Task: estimate the r²SCAN+rVV10+SOC result for As5Sc6Se (C2/m, no. 12).
Answer: DOS within ~0.4 eV of EF 0.199 states/eV per atom

Task: estimate the HSE06 result for gadolinium ditelluride (P4/nmm, no. 129).
Answer: net magnetic moment μ 2.30 μB per atom

Q: What does HSE06 give for a (010) slab of Ag5In2Sn2 (P-1, no. 2) (d_slab = 5.1 Å) (remark: doubtful)?
A: The DOS within ~0.2 eV of EF is 0.371 states/eV per atom.

Task: estimate the r²SCAN result for a neutral Al-on-In antisite in In2Al3N5 (I-4m2) (50-atom cell).
Answer: average outward displacement of the defect's nearest neighbors -0.211 Å and largest atomic shift in the host crystal 0.211 Å

Q: What does HSE06 give for AsGa2In2P3 (Pm, no. 6)?
A: The a-axis length is 7.029 Å, the lattice parameter b is 4.050 Å and the c-axis lattice parameter is 13.48 Å.

Task: estimate the r²SCAN result for B2Ca2Ru4SiSn3 (I4mm, no. 107).
Answer: E_form -0.42 eV per atom

Task: estimate the HSE06 result for a neutral Sb-on-Ga antisite defect (Sb(Ga)) in GaNb5Sb2 (C2/c, no. 15) (32 atoms per supercell, pure elements as reference) (remark: doubtful: it includes the strain energy of another functional's geometry).
Answer: E_f 0.86 eV

Q: What does HSE06 give for a neutral Ag vacancy (site 3 of 3) in Ba2Ag4SbAs3 (P-4m2) (30-atom cell)?
A: The DOS within ~0.4 eV of EF is 0.326 states/eV per atom.